First-principles data

## wurtzite ZnO with Y on 4.17% of the cation sites and compensating vacancies on 2.08% of the cation sites, stress-free, one quasi-random Zn45Y2O48 cell
r2SCAN+rVV10 results
average Bader charge of Zn: 1.29 e
average Bader charge of Y: 2.19 e
average Bader charge of O: -1.30 e